The reaction SiHCl2* → SiHCl* + Cl* (decomposition of an adsorbed fragment; the group's Cl moves to a surface Ge atom that is three or more bonds from its site, and its Si atom bonds to a surface Ge atom that is two bonds from its site) at the two atoms of one dimer (Ge-SiHCl2 and Ge-H) on otherwise clean Si(001)-2×1, with its top layer of Ge (2.36 nm² cell) was studied in r²SCAN+rVV10 (remark: a state with two lone dangling bonds may have a lower, spin-polarized form), where its length of the new Cl-Ge bond in the product equals 2.19 Å and its length of the new Si-Ge bond in the product equals 2.43 Å.
Within r²SCAN+rVV10, the reaction SiH2Cl* → SiH2* + Cl* (decomposition of an adsorbed fragment; the group's Cl moves to a surface Ge atom that is three or more bonds from its site, and its Si atom bonds to a surface Ge atom that is two bonds from its site) at the two atoms of one dimer (Ge-SiH2Cl and Ge-Cl) on clean Ge(001)-(2×1) apart from the reaction site (lateral cell area of 2.56 nm²) (remark: a state with two lone dangling bonds may have a lower, spin-polarized form; other bonds change too) is found to have a length of the new Cl-Ge bond in the product of 2.20 Å and a length of the new Si-Ge bond in the product of 2.45 Å.